Computed values

Formula, Symmetry, System, Method, Result
InSiTe3, No. 12, CB electrons, HSE06 + SOC, Seebeck coefficient at 600 K and a carrier concentration of 1e+18 cm⁻³ -603 uV/K; Seebeck coefficient at 600 K and a carrier concentration of 1e+19 cm⁻³ -406 uV/K; Seebeck coefficient at 600 K and a carrier concentration of 1e+20 cm⁻³ -220 uV/K; Seebeck coefficient at 600 K and a carrier concentration of 1e+21 cm⁻³ -79 uV/K
vanadium gold gallium carbide (V4AuGaC2), No. 187, -, r²SCAN, EPC constant λ 0.26; relative contribution of the three lowest phonon branches to λ 14 %; superconducting transition temperature 0.00 K; superconducting critical temperature Tc (anisotropic calculation) 0.00 K; γ (with electron-phonon mass enhancement) 11 mJ/(K² mol of formula units); density of states at the Fermi level for both spins 0.45 per eV per atom